[RPBE//rev-vdW-DF2] surface reaction CH2NH2* → CH2NH* + H* on the Si-terminated IrSi(011) surface (axes b < a < c): activation energy from the adsorbed reactant = 1.03 eV
[r²SCAN+rVV10//rev-vdW-DF2] decomposition of surface-bound CH3CH(CH3)OH to surface-bound CH3CH(CH2)OH and hydrogen adatom on Ru(0001) (remark: the same calculation in rev-vdW-DF2 missed its lab check): activation energy from the adsorbed reactant = 0.57 eV, ETS − E(gas-phase reactant) = -0.54 eV
[rev-vdW-DF2] TaF3(ads) → TaF2(ads) + F(ads) on ε-TaN(10-11) (N termination) (remark: this method missed its lab check): activation energy from the adsorbed reactant = 0.42 eV, ETS − E(gas-phase reactant) = -4.46 eV
[optB88-vdW//rev-vdW-DF2] the reaction CH3C(O)2CC(CH2)O* → CH3C(O)O* + CH2C(C)O* on Rh(211) (remark: the same calculation in rev-vdW-DF2 missed its lab check): activation energy from the adsorbed reactant = 0.57 eV
[r²SCAN+rVV10//rev-vdW-DF2] reaction MoCp(NH)* → Mo(Cp)* + NH* on Mo/N-terminated β-Mo2N(001) (remark: the same calculation in rev-vdW-DF2 missed its lab check): activation energy from the adsorbed reactant = 1.17 eV
[RPBE//rev-vdW-DF2] decomposition of surface-bound CCHCH2CHCCH2CH2CHO to surface-bound CCHCH2CHCCH2CH2CO and hydrogen adatom on Ir(111): activation energy from the adsorbed reactant = 0.10 eV
[optB88-vdW//rev-vdW-DF2] dissociation of adsorbed CH3CH into adsorbed CH3 and adsorbed CH on the Ru/Si-terminated (110) surface of CsCl-type RuSi (remark: the same calculation in rev-vdW-DF2 missed its lab check): activation energy from the adsorbed reactant = 1.12 eV
[rev-vdW-DF2] bond scission in adsorbed CH3N yielding CH2N* + H* on the Si/Ti-terminated (131) plane of the C54 polymorph of TiSi2 (Miller indices for a < b < c) (remark: this method missed its lab check): activation energy from the adsorbed reactant = 0.77 eV
[RPBE//rev-vdW-DF2] the reaction CH3NH2* → CH2NH2* + H* on Mo(110): activation energy from the adsorbed reactant = 0.91 eV, ETS − E(gas-phase reactant) = 0.25 eV
[optB88-vdW//rev-vdW-DF2] reaction AlCpCl2* → AlCl2* + (Cp)* on Al-terminated θ-CuAl2(001) (remark: the same calculation in rev-vdW-DF2 missed its lab check): activation energy from the adsorbed reactant = 0.34 eV, ETS − E(gas-phase reactant) = -1.55 eV
[rev-vdW-DF2] reaction Ni(iPr-dad)* → Ni* + iPr-dad* on Al/Ni-terminated NiAl(110), iPr-dad: 1,4-diisopropyl-1,4-diazabutadiene (remark: this method missed its lab check; only an estimate, as no saddle converged): activation energy from the adsorbed reactant = 0.49 eV
[rev-vdW-DF2] (CH3)3CNH2(ads) → (CH3)3CNH(ads) + H(ads) on tetragonal MoSi2(110) (Mo/Si termination) (remark: this method missed its lab check): activation energy from the adsorbed reactant = 1.37 eV, ETS − E(gas-phase reactant) = 0.00 eV
[r²SCAN+rVV10//rev-vdW-DF2] CH2OH(ads) → CHOH(ads) + H(ads) on RhAl(110) with mixed Al/Rh termination (remark: the same calculation in rev-vdW-DF2 missed its lab check): activation energy from the adsorbed reactant = 0.63 eV
[RPBE//rev-vdW-DF2] the reaction cyclo[CH(CH2CH3)CH2CH2CH2CH2]* → cyclo[C(CH2CH3)CH2CH2CH2CH2]* + H* on Ni(111) (remark: the reactant is unbound in this method, so this means little): activation energy from the adsorbed reactant = 1.42 eV
[RPBE//rev-vdW-DF2] elementary step CH3CH(CH3)NCCH2* + * → CH3C(CH3)NCCH2* + H* on NiSi2(111) with Si termination: activation energy from the adsorbed reactant = 1.00 eV, ETS − E(gas-phase reactant) = 0.08 eV
[rev-vdW-DF2] cleavage of fluorine from surface-bound SiClF3, with SiClF2 and F both staying adsorbed, on tetragonal WSi2(112) terminated by silicon (remark: this method missed its lab check): activation energy from the adsorbed reactant = 0.74 eV, ETS − E(gas-phase reactant) = 0.46 eV